Calculated properties

## Cu₂InAlS₂Se₂ (P1, no. 1)
AM05 results
harmonic mean of the directional hole effective masses: 0.436 mₑ

## CsKBa₂Sb₂ (P3̄m1, no. 164), 1:1 superlattice
vdW-DF-C09 results
harmonic mean of the directional hole effective masses: 0.154 mₑ
GH: 17.01 GPa
isotropic Young's modulus in the Voigt–Reuss–Hill (VRH) scheme: 42.09 GPa
maximum zone-centre vibrational frequency of the computational cell: 117.5 cm^-1
Poisson's ratio from the Hill-averaged bulk and shear moduli: 0.238
vL (polycrystal): 3.162 km s⁻¹